MgLaNi2P2 (P-3m1), Zn_Mg defect, 1 of 4 replaced; DFT (r2SCAN); D(E) averaged from about 0.4 eV below to about 0.4 eV above EF: 0.442 states/eV per atom
Ti5Sn3 (P63/mcm), Lu_Sn defect, 1 of 12 replaced; SCAN+rVV10; D(E) averaged from about 0.4 eV below to about 0.4 eV above EF: 0.911 states/eV per atom
La2NTe (Cccm), neutral N_i defect, 32-atom simulation cell; DFT-PBEsol; D(E) averaged from about 0.4 eV below to about 0.4 eV above EF: 0.433 states/eV per atom
Hf4SnSe8Te2 (P3m1), Br_Te defect (site 1 of 2), 1 of 6 replaced; DFT (r2SCAN); D(E) averaged from about 0.4 eV below to about 0.4 eV above EF: 0.173 states/eV per atom
Nb2Ru3Al (P4/mmm); r²SCAN+D3(BJ)-ATM+SOC; D(E) averaged from about 0.4 eV below to about 0.4 eV above EF: 0.763 states/eV per atom
YMnPt6 (P4/mmm), Ag_Pt defect (next to 4 Mn and 8 Pt), 1 of 24 replaced; hybrid DFT (HSE06); D(E) averaged from about 0.4 eV below to about 0.4 eV above EF: 0.498 states/eV per atom; spin polarisation near the Fermi level: -7.82 %; total spin moment ms of the cell: 22.74 Bohr magnetons; highest spin magnetic moment among all atomic sites: 4.430 Bohr magnetons
Ta2VRh3Ni6 (C2/m); DFT (r2SCAN); D(E) averaged from about 0.4 eV below to about 0.4 eV above EF: 0.535 states/eV per atom; spin polarisation near the Fermi level: 36.66 %; Hill shear modulus: 121.2 GPa; Young's modulus E in the Hill approximation: 312.8 GPa; highest spin magnetic moment among all atomic sites: 0.739 Bohr magnetons; alloy formation enthalpy from the P4/mmm parent compounds VRhNi2 and TaRhNi2: 4.555 meV atom⁻¹
LaCu10In (Pmmm), neutral V_Cu defect (site 5 of 5), 24-atom simulation cell; DFT-PBEsol; D(E) averaged from about 0.4 eV below to about 0.4 eV above EF: 0.415 states/eV per atom